Simulation summary

A (150) slab of orthorhombic HfNTiZn (Cmcm) was studied in r2SCAN, where its work function equals 3.7 eV.
Within RPBE, Sc2Fe (I4/mmm) (compare: elements) is found to have a volume calculated with the RPBE functional of 19.45 A^3/atom, a RPBE enthalpy of formation ΔHf at 0 K of -0.108 eV atom⁻¹ and a maximum atomic moment m_max at the RPBE level of 0.00 μ_B.
KLiSe (P4/nmm) was studied in r²SCAN+rVV10, where its mass per unit volume equals 2.89 g cm⁻³, its energy relative to competing phases equals -59 meV/atom and its E_coh equals 3.16 eV atom⁻¹.
Within AFQMC on cohesion (against r²SCAN+rVV10), trigonal BaCd2P2 (P-3m1) is found to have an AFQMC correction to the cohesive energy of -0.20 eV atom⁻¹.
tetragonal B2MnTi2 (P4/mbm) was studied in r2SCAN, where its E_f equals -0.8 eV atom⁻¹.
Within r2SCAN, tetragonal LaSi6Th2 (I41/amd) is found to have an incompressibility of 100 GPa.
Within r²SCAN+rVV10, a (11-1) slab of monoclinic CF4 (C2/c) is found to have a γ_surf of 0.1 J/m2.
Within r2SCAN, cubic ClCsO4 is found to have a shear modulus of 7 GPa and an elastic modulus (E) of 18 GPa.